AuPbBi (space group F-43m) by linear response in PBEsol, with spin-orbit coupling → electron-phonon coupling constant λ including spin-orbit coupling 0.64
hexagonal BaPtAs (space group #187) by linear response in PBEsol, with spin-orbit coupling → electron-phonon coupling constant λ including spin-orbit coupling 0.96
cubic ThPo (space group #221) by linear response in PBEsol, with spin-orbit coupling → electron-phonon coupling constant λ including spin-orbit coupling 0.12
PbNbS2 (space group P-6m2) by linear response in PBEsol, with spin-orbit coupling → electron-phonon coupling constant λ including spin-orbit coupling 0.45